Computed values

crystal, space group, system, method, remark, result
BaAuSF, Cmme, Sr_Au defect, r2SCAN with HSE06 band edges, further charges may be stable, no. of unpaired electrons for defect charge +1 0.00; no. of unpaired electrons for defect charge 0 1
cubic Y2O3, Ia-3, Si_O defect, r2SCAN with HSE06 band edges, -, no. of unpaired electrons for defect charge +4 0.00; no. of unpaired electrons for defect charge +3 1; no. of unpaired electrons for defect charge +2 0.00; no. of unpaired electrons for defect charge 0 0.00; no. of unpaired electrons for defect charge -2 0.00
Ag2ZnSnS4, I-4, Sb on Sn's site, r2SCAN with HSE06 band edges, -, no. of unpaired electrons for defect charge +1 0.00; no. of unpaired electrons for defect charge 0 1; no. of unpaired electrons for defect charge -1 0.00
BaSr3F8, Pm-3m, Ba vacancy, r2SCAN with HSE06 band edges, further charges may be stable, no. of unpaired electrons for defect charge -1 1; no. of unpaired electrons for defect charge -2 0.00
Ba2Zr7O16, R-3, "N_O defect, 18f (0.01, 0.29, 0.14)", r2SCAN with HSE06 band edges, further charges may be stable, no. of unpaired electrons for defect charge +3 2; no. of unpaired electrons for defect charge +2 1; no. of unpaired electrons for defect charge -1 0.00
grossite CaAl4O7, -, "N_O defect, 8f (0.19, 0.44, 0.08)", r2SCAN with HSE06 band edges, -, no. of unpaired electrons for defect charge +2 1; no. of unpaired electrons for defect charge +1 0.00; no. of unpaired electrons for defect charge 0 1; no. of unpaired electrons for defect charge -1 0.00
chernovite-(Y) (YAsO4), -, As_Y defect, r2SCAN with HSE06 band edges, further charges may be stable, no. of unpaired electrons for defect charge +2 0.00; no. of unpaired electrons for defect charge +1 1; no. of unpaired electrons for defect charge 0 0.00
In3AlO6, R-3, V_In defect, r2SCAN with HSE06 band edges, -, no. of unpaired electrons for defect charge -2 1; no. of unpaired electrons for defect charge -3 0.00
BN, F-43m, B_N defect, r2SCAN with HSE06 band edges, -, no. of unpaired electrons for defect charge +2 0.00; no. of unpaired electrons for defect charge +1 1; no. of unpaired electrons for defect charge 0 0.00; no. of unpaired electrons for defect charge -1 1; no. of unpaired electrons for defect charge -2 0.00
WMoO6, Amm2, "V_O defect, 4e site (0.5, 0.24, 0.34)", r2SCAN with HSE06 band edges, further charges may be stable, no. of unpaired electrons for defect charge +2 0.00; no. of unpaired electrons for defect charge +1 1
BaGeTeO6, P312, Al_Ge defect, r2SCAN with HSE06 band edges, further charges may be stable, no. of unpaired electrons for defect charge 0 1; no. of unpaired electrons for defect charge -1 0.00
monoclinic RbTaO3, -, "Ti_Ta defect, 4h site at (0, 0.19, 0.5)", r2SCAN with HSE06 band edges, -, no. of unpaired electrons for defect charge +2 1; no. of unpaired electrons for defect charge +1 0.00; no. of unpaired electrons for defect charge 0 1; no. of unpaired electrons for defect charge -1 0.00; no. of unpaired electrons for defect charge -2 1
Mg3ZnO4, Cmmm, "Zn_Mg defect, Wyckoff position 2a (0, 0, 0)", r2SCAN with HSE06 band edges, -, no. of unpaired electrons for defect charge +1 1; no. of unpaired electrons for defect charge 0 0.00
SrSiN2, P21/c, N_i defect, r2SCAN with HSE06 band edges, -, no. of unpaired electrons for defect charge +1 0.00; no. of unpaired electrons for defect charge 0 1; no. of unpaired electrons for defect charge -1 0.00; no. of unpaired electrons for defect charge -3 0.00
MgZnO2, R-3m, N_O defect, r2SCAN with HSE06 band edges, -, no. of unpaired electrons for defect charge +2 3; no. of unpaired electrons for defect charge +1 2; no. of unpaired electrons for defect charge 0 1; no. of unpaired electrons for defect charge -1 0.00
CaY2S4, Pnma, "Zr_Y defect, 4c lattice site at (0.35, 0.25, 0.3) in reduced coordinates", r2SCAN with HSE06 band edges, further charges may be stable, no. of unpaired electrons for defect charge +1 0.00; no. of unpaired electrons for defect charge 0 1
Ba3SrZn2W2O12, R3m, "La_Ba defect, Wyckoff position 3a (0, 0, 0.5)", r2SCAN with HSE06 band edges, further charges may be stable, no. of unpaired electrons for defect charge +1 0.00; no. of unpaired electrons for defect charge 0 1
benitoite-type BaSi4O9, -, Si_i defect, r2SCAN with HSE06 band edges, -, no. of unpaired electrons for defect charge +4 0.00; no. of unpaired electrons for defect charge +2 0.00; no. of unpaired electrons for defect charge +1 1; no. of unpaired electrons for defect charge 0 0.00; no. of unpaired electrons for defect charge -1 1; no. of unpaired electrons for defect charge -2 0.00
2H-WS2, -, Ru_W defect, r2SCAN+rVV10 with HSE06 band edges, -, no. of unpaired electrons for defect charge +1 1; no. of unpaired electrons for defect charge 0 0.00; no. of unpaired electrons for defect charge -1 1
La2WO6, Pmn21, "Ni on W's site, site 4b at 0.17 0.73 0.99", r2SCAN with HSE06 band edges, further charges may be stable, no. of unpaired electrons for defect charge +2 0.00; no. of unpaired electrons for defect charge +1 3; no. of unpaired electrons for defect charge 0 0.00; no. of unpaired electrons for defect charge -2 0.00; no. of unpaired electrons for defect charge -3 1; no. of unpaired electrons for defect charge -4 2
Mg3(BO3)2, Pnnm, Be on B's site, r2SCAN with HSE06 band edges, -, no. of unpaired electrons for defect charge +1 0.00; no. of unpaired electrons for defect charge 0 1; no. of unpaired electrons for defect charge -1 0.00
Ta3SBr7, Cm, "Te_Br defect, Wyckoff position 2a (0.44, 0, 0.27)", r2SCAN+rVV10 with HSE06 band edges, -, no. of unpaired electrons for defect charge +1 0.00; no. of unpaired electrons for defect charge 0 1; no. of unpaired electrons for defect charge -1 0.00
Sr7Hf(BO3)6, R-3, "N on O's site, site 18f at 0.04 0.16 0.38", r2SCAN with HSE06 band edges, -, no. of unpaired electrons for defect charge +1 0.00; no. of unpaired electrons for defect charge 0 1; no. of unpaired electrons for defect charge -1 0.00
chalcopyrite ZnSnP2, I-42d, P on Sn's site, r2SCAN with HSE06 band edges, -, no. of unpaired electrons for defect charge +1 0.00; no. of unpaired electrons for defect charge 0 1; no. of unpaired electrons for defect charge -1 0.00
post-aragonite BaCO3, -, V_Ba defect, r2SCAN with HSE06 band edges, -, no. of unpaired electrons for defect charge 0 0.00; no. of unpaired electrons for defect charge -1 1; no. of unpaired electrons for defect charge -2 0.00
Sr2GeO4, P21/c, "Cl_O defect, 4e site (0.14, 0.17, 0.14)", r2SCAN with HSE06 band edges, -, no. of unpaired electrons for defect charge +1 0.00; no. of unpaired electrons for defect charge 0 1; no. of unpaired electrons for defect charge -1 0.00
monoclinic AlNbO4, C2/m, Ti_Nb defect, r2SCAN with HSE06 band edges, further charges may be stable, no. of unpaired electrons for defect charge 0 1; no. of unpaired electrons for defect charge -1 0.00
Sr4RhTaO8, Cmmm, "F_O defect, lattice site 4i, frac. coords [0, 0.16, 0]", r2SCAN with HSE06 band edges, -, no. of unpaired electrons for defect charge +1 0.00; no. of unpaired electrons for defect charge 0 1; no. of unpaired electrons for defect charge -1 0.00
Sr2ZnWO6, P21/c, Al on Zn's site, r2SCAN with HSE06 band edges, "further charges may be stable; The perfect crystal gains by a distortion that a defect or a carrier set off in another calculation, so it is probably unstable at 0 K, and these numbers are for the undistorted form", no. of unpaired electrons for defect charge +1 0.00; no. of unpaired electrons for defect charge 0 1
K6Na3GaSb4, P63/mmc, V_Ga defect, r2SCAN+rVV10 with HSE06 band edges, further charges may be stable, no. of unpaired electrons for defect charge +2 1; no. of unpaired electrons for defect charge +1 0.00; no. of unpaired electrons for defect charge -1 0.00
MgInAlTe4, I-4, V_Mg defect, r2SCAN+rVV10 with HSE06 band edges, further charges may be stable, no. of unpaired electrons for defect charge +1 1; no. of unpaired electrons for defect charge 0 0.00; no. of unpaired electrons for defect charge -1 1; no. of unpaired electrons for defect charge -2 0.00
Mg2ZnO3, Cmc21, Li_Zn defect, r2SCAN with HSE06 band edges, further charges may be stable, no. of unpaired electrons for defect charge 0 1; no. of unpaired electrons for defect charge -1 0.00